Calculations on a freestanding sheet of ScSbS3 with PBE (remark: doubtful) yield an E_vac − E_CBM of 5.3 eV.

Calculations on a sheet of Sn2SSe3 with PBE (remark: doubtful) yield an E_vac − E_CBM of 5.2 eV.

Calculations on a freestanding sheet of In3GaSe3S (+1.5% in-plane biaxial strain) with PBEsol yield an E_vac − E_CBM of 4.6 eV.

With TPSS, we obtain for a freestanding sheet of TiSn2S6 (+1.5% in-plane biaxial strain) an E_vac − E_CBM of 5.9 eV.

Calculations on a freestanding sheet of SnSiSSe3 (+2.4% in-plane biaxial strain) with r2SCAN+D3(BJ) (remark: doubtful) yield an E_vac − E_CBM of 5.7 eV.

With PBE, we obtain for a freestanding sheet of WTe2 (+3% uniaxial strain along the shortest lattice vector) an E_vac − E_CBM of 3.8 eV.

Calculations on a freestanding sheet of SnGeS4 with r²SCAN yield an E_vac − E_CBM of 5.6 eV.

With PBEsol, we obtain for a sheet of ZrS2 (+1.5% biaxial strain in its plane) an E_vac − E_CBM of 5.3 eV.

Calculations on a freestanding sheet of MgCdCl4 with r²SCAN yield an E_vac − E_CBM of 3.2 eV.

With r²SCAN, we obtain for a freestanding sheet of HfSSe (remark: doubtful) an E_vac − E_CBM of 5.0 eV.

Calculations on a sheet of ReNbS2Te2 with PBEsol (remark: doubtful) yield an E_vac − E_CBM of 3.6 eV.

With PBE, we obtain for a freestanding sheet of SnSSe an E_vac − E_CBM of 5.3 eV.

Calculations on a freestanding sheet of BiSbSe3 with HSEsol (remark: doubtful) yield an E_vac − E_CBM of 5.2 eV.

Calculations on a freestanding sheet of W2Mo2S5Se3 (uniaxial ΔL/L0 = +3.6% along the in-plane direction orthogonal to a shortest lattice vector) with r²SCAN (remark: doubtful) yield an E_vac − E_CBM of 4.0 eV.

Calculations on a freestanding sheet of Ta2PdS6 (+3.2% in-plane biaxial strain) with PBE yield an E_vac − E_CBM of 5.6 eV.

With PBE, we obtain for a freestanding sheet of CdBrI (remark: doubtful) an E_vac − E_CBM of 4.1 eV.